Within PBEsol ΔSCF on r2SCAN+rVV10 geometries, a surface O atom (bonded to H and Cu, and to Si of the adsorbate; donating an H bond to O; 1.1 Å above the adsorbate-free surface's top heavy atom) beside reacted SiHMe3 (split into C3H9Si (on O) and OH (with O from the slab, with no bond to the surface)) on Cu2O(111) (clean surface) (surface coverage 0.81 nm⁻²) (remark: its lab check passed, but had no case like this; another termination may be more stable; the surface is metastable, as it has a lower form; includes a rearrangement of the slab; other products may be lower) is found to have an O 1s BE (vs. E_vac of the adsorbate-free surface, one-point calibration to experiment) of 537.92 eV and an O 1s core-level shift with respect to the substrate line of 1.91 eV. A surface O atom (bonded to C and Si, and to Al of the adsorbate; 0.9 Å below the adsorbate-free surface's top heavy atom) beside reacted AlCl3 (split into AlCl2 (on O) and CH3Cl (with CH3 from the slab, with no bond to the surface)) on (101) surface of α-cristobalite SiO2 with OCH3 at a coverage of 4.9 nm⁻² (surface coverage 0.61 nm⁻²) was studied in r2SCAN ΔSCF on r2SCAN+rVV10 geometries (remark: its lab check passed, but had no case like this; other products may be lower), where its O 1s BE (vs. E_vac of the adsorbate-free surface, one-point calibration to experiment) equals 538.85 eV, its O 1s core-level shift with respect to the substrate line equals 1.99 eV, its initial-state part of BE(O 1s) − BE(substrate O 1s) equals 2.04 eV and its ΔBE_final(O 1s) vs. substrate peak equals -0.05 eV. A surface O atom (bonded to 3 In, and to Al of the adsorbate; 0.4 Å below the adsorbate-free surface's top heavy atom) beside the adsorbed product of the step O-H* + AlCl3 → O-AlCl2* + HCl on (111) facet of In2O3 in the bixbyite structure, hydroxylated to 3.4 bridging OH per nm² (surface coverage 0.56 nm⁻²) was studied in HSE06 ΔSCF on r2SCAN+rVV10 geometries (remark: its lab check passed, but had no case like this; the product may have lower forms), where its O 1s BE (vs. E_vac of the adsorbate-free surface, one-point calibration to experiment) equals 534.55 eV and its O 1s core-level shift with respect to the substrate line equals 0.72 eV. Within HSE06 ΔSCF on r2SCAN+rVV10 geometries, a surface O atom (bonded to 2 Hf, and to Si of the adsorbate; level with the adsorbate-free surface's top heavy atom) beside intact adsorbed trisilylamine on clean monoclinic HfO2(-111) slab (surface coverage 0.76 nm⁻²) (remark: its lab check passed, but had no case like this; at best metastable, as a reacted form is lower) is found to have an O 1s BE (vs. E_vac of the adsorbate-free surface, one-point calibration to experiment) of 535.87 eV and an O 1s core-level shift with respect to the substrate line of 0.38 eV. A surface O atom (bonded to 5 Mg, and to Ga of the adsorbate; 0.2 Å above the adsorbate-free surface's top heavy atom) beside intact adsorbed GaEt3 on MgO(100) (clean surface) (surface coverage 0.71 nm⁻²) was studied in PBEsol ΔSCF on r2SCAN+rVV10 geometries (remark: its lab check passed, but had no case like this), where its O 1s BE (vs. E_vac of the adsorbate-free surface, one-point calibration to experiment) equals 534.48 eV and its O 1s core-level shift with respect to the substrate line equals 0.44 eV. An O atom (bonded to C, and to 3 Mo of the surface) of intact adsorbed 2,2,6,6-tetramethyl-3,5-heptanedione (enol) on bare Mo(110) (coverage 0.65 per nm²) was studied in RPBE ΔSCF on r2SCAN+rVV10 geometries (remark: its lab check passed, but had no case like this), where its O 1s BE (vs. EF, one-point calibration to experiment) equals 531.54 eV. A surface O atom (bonded to H and Ti, and to Ti of the adsorbate; donating an H bond to O; 0.1 Å above the adsorbate-free surface's top heavy atom) beside the adsorbed product of the step O-TiI3* + H2O → O-TiI2(OH)* + HI (earlier: TiI4 binds at O-H and loses I as HI) on hydroxylated anatase TiO2(001), with 4.7 terminal OH per nm² (coverage 0.78 per nm²) was studied in PBEsol ΔSCF on r2SCAN+rVV10 geometries (remark: its lab check passed, but had no case like this; the real surface's full reconstruction is left out; the product may have lower forms), where its O 1s BE (vs. E_vac of the adsorbate-free surface, one-point calibration to experiment) equals 536.46 eV and its O 1s core-level shift with respect to the substrate line equals 0.77 eV. A surface O atom (bonded to 3 Zr, and to Sn of the adsorbate; 0.4 Å below the adsorbate-free surface's top heavy atom) beside intact adsorbed Sn(NMe2)4 on clean monoclinic ZrO2(-111) slab (surface coverage 0.75 nm⁻²) was studied in PBEsol ΔSCF on r2SCAN+rVV10 geometries (remark: its lab check passed, but had no case like this), where its O 1s BE (vs. E_vac of the adsorbate-free surface, one-point calibration to experiment) equals 535.08 eV and its O 1s core-level shift with respect to the substrate line equals -0.26 eV. Within r2SCAN ΔSCF on r2SCAN+rVV10 geometries, an O atom (bonded to C, and to Ga of the surface) of intact adsorbed W(CO)6 on GaN(10-10) (clean surface) (surface coverage 1.01 nm⁻²) (remark: its lab check passed, but had no case like this; at best metastable, as a reacted form is lower) is found to have an O 1s BE (vs. E_vac of the adsorbate-free surface, one-point calibration to experiment) of 536.89 eV. Within PBEsol ΔSCF on r2SCAN+rVV10 geometries, a surface O atom (bonded to 3 Al; 2.8 Å below the adsorbate-free surface's top heavy atom) beside intact adsorbed pyridine on clean surface of Al2O3 in the amorphous phase (surface coverage 0.90 nm⁻²) (remark: one small patch, and a learned potential made the glass; a bond of the surface opens) is found to have an O 1s BE (vs. E_vac of the adsorbate-free surface, one-point calibration to experiment) of 536.47 eV and an O 1s core-level shift with respect to the substrate line of -0.42 eV. Within r2SCAN ΔSCF on r2SCAN+rVV10 geometries, a surface O atom (bonded to 2 H and 2 La; donating an H bond to O; 0.2 Å below the adsorbate-free surface's top heavy atom) beside reacted Cl2 (split into 2 × Cl (on La)) on hydroxylated hexagonal La2O3(0001) with a surface OH concentration of 10.0 × 10¹⁴ cm⁻² (surface coverage 0.83 nm⁻²) (remark: its lab check passed, but had no case like this; one of several forms of this termination; the surface is metastable, as it has a lower form; other products may be lower; a little less sure, as it converged slowly) is found to have an O 1s BE (vs. E_vac of the adsorbate-free surface, one-point calibration to experiment) of 536.96 eV. Within PBEsol ΔSCF on r2SCAN+rVV10 geometries, an O atom (in C2H3O2; bonded to C; accepting an H bond from O) of the adsorbed product of the step OH* + AcOH → OAc* + H2O on hydroxylated rutile SnO2(110), with 4.7 terminal OH and 4.7 bridging OH per nm² (coverage 0.78 per nm²) (remark: its lab check passed, but had no case like this; the product may have lower forms) is found to have an O 1s BE (vs. E_vac of the adsorbate-free surface, one-point calibration to experiment) of 537.02 eV and an O 1s core-level shift with respect to the substrate line of 1.08 eV. Within RPBE ΔSCF on r2SCAN+rVV10 geometries, an O atom (bonded to C, and to Ru of the surface) of intact adsorbed Ru(acac)3 on clean Ru(0001) (surface coverage 0.63 nm⁻²) (remark: its lab check passed, but had no case like this; partly dissociated, with a bond stretched by over 18%) is found to have an O 1s BE (vs. EF, one-point calibration to experiment) of 530.59 eV. A surface O atom (bonded to Ga, and to Si of the adsorbate; 0.9 Å below the adsorbate-free surface's top heavy atom) beside the adsorbed product of the step O-Si(OEt)3* + H2O → O-Si(OH)(OEt)2* + EtOH (earlier: Si(OEt)4 binds at O-H and loses OEt as EtOH) on InGaZnO4 (amorphous, 6.9 surface OH per nm²) (surface coverage 0.86 nm⁻²) was studied in r2SCAN ΔSCF on r2SCAN+rVV10 geometries (remark: its lab check passed, but had no case like this; one small patch, and a learned potential made the glass; the surface is metastable, as it has a lower form; the product may have lower forms), where its O 1s BE (vs. E_vac of the adsorbate-free surface, one-point calibration to experiment) equals 535.37 eV, its O 1s core-level shift with respect to the substrate line equals 0.83 eV, its initial-state part of BE(O 1s) − BE(substrate O 1s) equals -0.35 eV and its ΔBE_final(O 1s) vs. substrate peak equals 1.18 eV. An O atom (bonded to 1 Si at 1.60 Å and 1 Ti at 1.82 Å with an angle of 155°; bonded to the added Ti; 3.8 Å into the amorphous SiO2 from the electrode's outer plane) at Ti on Si's site (2.6 Å into the amorphous SiO2 from the electrode's outer plane) in a stack of Ru(0001)/a-SiO2/Ru(0001) stack with 1.1 extra O atoms per nm² was studied in LAK ΔSCF on r2SCAN geometries (remark: atoms' shifts narrowly missed their lab check; one small model of the interface; the oxide's binding energies are probably too high), where its Fermi-level-referenced O 1s binding energy (calibrated with one measured line) equals 530.87 eV. A surface O atom (bonded to H and Zn, and to Al of the adsorbate; donating an H bond to O; 0.5 Å above the adsorbate-free surface's top heavy atom) beside the adsorbed product of the step O-H* + AlMe2(OiPr) → O-AlMe(OiPr)* + CH4 on hydroxylated wurtzite ZnO(0001), with 5.6 bridging OH per nm² (coverage 0.92 per nm²) was studied in HSE06 ΔSCF on r2SCAN+rVV10 geometries (remark: its lab check passed, but had no case like this; the slab has an unscreened polarization field; the slab's own field lowers the top's lines by roughly 0.2 eV against the substrate's; the product may have lower forms), where its O 1s BE (vs. E_vac of the adsorbate-free surface, one-point calibration to experiment) equals 534.33 eV and its O 1s core-level shift with respect to the substrate line equals 1.21 eV. Within r2SCAN ΔSCF on r2SCAN+rVV10 geometries, a surface O atom (bonded to H and Al; accepting an H bond from O; level with the adsorbate-free surface's top heavy atom; one of 2 alike) beside reacted Hf(NMe2)4 (turned into C8H26HfN4 (with H2 from the slab, on O)) on AlN(0001), with OH on three in four of the top Al atoms and H2O on the rest (coverage 1.00 per nm²) (remark: its lab check passed, but had no case like this; the slab has an unscreened polarization field; the surface is metastable, as it has a lower form; the slab's own field lowers the top's lines by roughly 0.55 eV against the substrate's; other products may be lower) is found to have an O 1s BE (vs. E_vac of the adsorbate-free surface, one-point calibration to experiment) of 535.98 eV. An O atom (bonded to 3 Hf at 2.03 to 2.29 Å; 3.3 Å from the defect's centre; 4.4 Å into the amorphous HfO2 from the electrode's outer plane) at interstitial O (1.8 Å into the amorphous HfO2 from the electrode's outer plane) in a stack of amorphous HfO2 film with Ti3AlC(001) top and bottom electrodes was studied in r2SCAN ΔSCF (remark: atoms' shifts narrowly missed their lab check; one small model of the interface; the stack's own moments are left out; the oxide's binding energies are probably too high), where its Fermi-level-referenced O 1s binding energy (calibrated with one measured line) equals 531.67 eV. An O atom (in C11H10Co2O5; bonded to C; O-C 1.18 Å) of the adsorbed product of the step CCTBA → CO* + C11H10Co2O5* (CCTBA dissociates at its Co-C bond) on clean Co(0001) (surface coverage 1.19 nm⁻²) was studied in PBEsol ΔSCF on r2SCAN+rVV10 geometries (remark: its lab check passed, but had no case like this; the product may have lower forms), where its O 1s BE (vs. EF, one-point calibration to experiment) equals 531.28 eV. Within r2SCAN ΔSCF on r2SCAN+rVV10 geometries, an O atom (bonded to 3 Pt of the surface) of the adsorbed product of the step OH* → O* + H* (earlier: OH is adsorbed alone) on clean Pt(111) (surface coverage 0.94 nm⁻²) (remark: the program warned about the relaxation's electronic state; the product may have lower forms) is found to have an O 1s BE (vs. EF, one-point calibration to experiment) of 529.90 eV. Within PBEsol ΔSCF on r2SCAN+rVV10 geometries, a surface O atom (bonded to 3 Ga; 0.1 Å above the adsorbate-free surface's top heavy atom) beside intact adsorbed acetylacetone (enol) on bare β-Ga2O3(010) (coverage 0.73 per nm²) (remark: its lab check passed, but had no case like this; the surface is metastable, as it has a lower form; at best metastable, as a reacted form is lower; a bond of the surface opens) is found to have an O 1s BE (vs. E_vac of the adsorbate-free surface, one-point calibration to experiment) of 536.49 eV and an O 1s core-level shift with respect to the substrate line of 0.07 eV. Within LAK ΔSCF on r2SCAN geometries, an added O atom (bonded to 1 Al at 1.82 Å and 3 W at 2.02 to 2.36 Å; 1.3 Å outside the electrode's outer plane) at interstitial O (1.3 Å outside the electrode's outer plane) in a stack of W(110)/a-Al2O3/W(110) stack with 6.2 extra O atoms per nm² (remark: atoms' shifts narrowly missed their lab check; one small model of the interface; the stack has a lower, rebuilt form; the oxide's binding energies are probably too high) is found to have a Fermi-level-referenced O 1s binding energy (calibrated with one measured line) of 531.20 eV. An O atom (bonded to 3 Hf at 1.99 to 2.19 Å; 2.2 Å from the defect's centre; 3.6 Å into the amorphous HfO2 from the electrode's outer plane) at interstitial F (1.7 Å into the amorphous HfO2 from the electrode's outer plane) in a stack of amorphous HfO2 film with TiN(001) top and bottom electrodes was studied in PBEsol ΔSCF on r2SCAN geometries (remark: atoms' shifts narrowly missed their lab check; one small model of the interface; the stack has a lower, rebuilt form; includes a wider rearrangement of the stack; atoms move off their sites; the oxide's binding energies are probably too high), where its Fermi-level-referenced O 1s binding energy (calibrated with one measured line) equals 530.94 eV. A surface O atom (bonded to 3 Ti; 0.2 Å below the adsorbate-free surface's top heavy atom) beside the adsorbed product of the step O-H* + AlMe3 → O-AlMe2* + CH4 on TiN(111) with a complete O monolayer at the would-be N positions and 1/3 ML of H bound to O (surface coverage 1.08 nm⁻²) was studied in RPBE ΔSCF on r2SCAN+rVV10 geometries (remark: its lab check passed, but had no case like this; an idealized termination; the product may have lower forms), where its O 1s BE (vs. EF, one-point calibration to experiment) equals 529.99 eV. An O atom (in O2; bonded to O, and to N of the surface) of reacted O2 (split into O (on N) and O (on Si)) on non-crystalline Si3N4 with 4.3 F and 4.3 NH terminations per nm² (surface coverage 0.86 nm⁻²) was studied in PBEsol ΔSCF on r2SCAN+rVV10 geometries (remark: its lab check passed, but had no case like this; one small patch, and a learned potential made the glass; the surface is metastable, as it has a lower form; other products may be lower; less sure, as electrons probably drifted into a level that the hole pulls down), where its O 1s BE (vs. E_vac of the adsorbate-free surface, one-point calibration to experiment) equals 538.75 eV.